Computed values

When Sc3RuAg2 (P4/mmm) is calculated with GGA-PBEsol, the compression modulus is 108 GPa.